r2SCAN+rVV10 predicts that Li adatom on a free-standing 1H-MoS<sub>2</sub> monolayer with a V_S2 column vacancy (top and bottom S of the same column missing) (at the highest point of the minimum-energy path through the sheet) (remark: the path crosses beside the opening) has an atom-to-midplane distance of the sheet of 0.00 angstrom, a Bader charge of Li of 0.80 e, a Hirshfeld spin moment of Li of 0.01 μ_B, a N↑ − N↓ of 1 μ_B, a closest Li–Mo distance of 2.16 angstrom and a closest Li–S distance of 2.33 angstrom. r2SCAN+rVV10 predicts that one Co atom on free-standing pristine monolayer 1T-HfSe2 (at the transition state for passing through) has an atom-to-midplane distance of the sheet of 0.29 angstrom, a Bader charge of Co of -0.12 e, a Hirshfeld spin moment of Co of 1.09 μ_B, a N↑ − N↓ of 1 μ_B, a closest Co–Se distance of 2.20 angstrom and a closest Co–Hf distance of 2.42 angstrom. r2SCAN+rVV10 predicts that single Hf atom on freestanding graphene with a H-terminated four-atom hole (one C and its three neighbours), one H on each of 6 rim atoms (at the highest point of the minimum-energy path through the sheet) has an atom-to-midplane distance of the sheet of 0.02 angstrom, a Bader charge of Hf of 1.49 e, a Hirshfeld spin moment of Hf of 0.17 μ_B, a N↑ − N↓ of 0 μ_B, a closest Hf–H distance of 2.07 angstrom and a closest Hf–C distance of 2.14 angstrom. r2SCAN+rVV10 gives single Pd atom on freestanding pristine monolayer ZrS<sub>2</sub> in the 1T phase (as adsorbed) (remark: this method missed its lab check) an atom-to-midplane distance of the sheet of 2.03 angstrom. rev-vdW-DF2 gives one Ne atom on unsupported pristine monolayer TaS<sub>2</sub> in the 1H phase (saddle-point configuration for penetration) a distance to the membrane center plane of 0.76 angstrom, a Bader charge on Ne of -0.12 e, a d<sub>min</sub>(guest Ne–sheet Ta) of 2.27 angstrom, a pore expansion (mean in-plane displacement of the nearest atoms away from the guest) of 0.22 angstrom, a maximum displacement of the membrane atoms of 0.35 angstrom and a membrane deformation energy of 1.67 eV. rev-vdW-DF2 predicts that Pd adatom on a free-standing 1H-NbS<sub>2</sub> monolayer with a V_S2 column vacancy (top and bottom S of the same column missing) (at the highest point of the minimum-energy path through the sheet) has an atom-to-midplane distance of the sheet of 0.01 angstrom, a Bader charge of Pd of -0.72 e, a Hirshfeld spin moment of Pd of 0.00 μ_B, a N↑ − N↓ of 0 μ_B, a closest Pd–Nb distance of 2.43 angstrom and a deformation energy, E<sub>def</sub>, of the 2D sheet of 1.01 eV. r2SCAN+rVV10 gives one Sn atom on free-standing monolayer 1H-MoS2 with two neighbouring empty S columns (where it lands) (remark: this method missed its lab check) an atom-to-midplane distance of the sheet of 2.37 angstrom. r2SCAN+rVV10 gives single Ti adatom on a free-standing pristine InSe monolayer (as adsorbed) (remark: this method missed its lab check) an atom-to-midplane distance of the sheet of 4.21 angstrom. r2SCAN+rVV10 gives one Li atom on free-standing graphene with a Stone-Wales defect (where it lands) (remark: this method missed its lab check) an atom-to-midplane distance of the sheet of 1.63 angstrom. r2SCAN+rVV10 predicts that Cu adatom on porous free-standing graphene lacking one six-atom ring, the 6 dangling-bond edge atoms each capped by one H (as adsorbed) (remark: this method missed its lab check) has an atom-to-midplane distance of the sheet of 1.95 angstrom. r2SCAN+rVV10 gives one Co atom on free-standing monolayer 1H-MoSe2 with one Mo vacancy (where it lands) (remark: this method missed its lab check) an atom-to-midplane distance of the sheet of 0.06 angstrom. rev-vdW-DF2 gives one silver atom on an unsupported, defect-free monolayer of 1H-TaS<sub>2</sub> (as adsorbed) (remark: the same calculation in r2SCAN+rVV10 missed its lab check) an atom-to-midplane distance of the sheet of 3.14 angstrom. r2SCAN+rVV10 predicts that one Au atom on free-standing monolayer h-BN with a single B vacancy, at 2% biaxial tension (at the highest point of the minimum-energy path through the sheet) has an atom-to-midplane distance of the sheet of 0.68 angstrom, a Bader charge of Au of 0.81 e, a Hirshfeld spin moment of Au of 0.00 μ_B, a N↑ − N↓ of 0 μ_B, a closest Au–N distance of 1.92 angstrom and a deformation energy, E<sub>def</sub>, of the 2D sheet of 1.23 eV. r2SCAN+rVV10 predicts that single Sn atom on free-standing monolayer 1H-WS<sub>2</sub> with a single W vacancy (as adsorbed) (remark: this method missed its lab check) has an atom-to-midplane distance of the sheet of 2.86 angstrom. r2SCAN+rVV10 predicts that single Mo atom on free-standing graphene with a six-atom vacancy (one ring removed) whose 6 edge atoms are substituted by O (as adsorbed) (remark: this method missed its lab check) has an atom-to-midplane distance of the sheet of 1.79 angstrom. r2SCAN+rVV10 predicts that single Cu atom on free-standing ML 1T-TiS<sub>2</sub> with a top-bottom S vacancy pair at the shortest possible separation (at the site with the largest binding energy) has an atom-to-midplane distance of the sheet of 1.56 angstrom, a Bader charge of Cu of 0.44 e, a closest Cu–S distance of 2.13 angstrom and a closest Cu–Ti distance of 2.63 angstrom.